DFT results

DFT (PBEsol) run on tetragonal Ga5P3As2 [I-4m2] finished: formation energy = -0.36 eV/atom